Ta2TeS3 [Imm2] by r2SCAN+rVV10 -> calculated Eg^SOC 0.00 eV
orthorhombic Hg2InBr [Cmcm] by r2SCAN+rVV10 -> calculated Eg^SOC 0.00 eV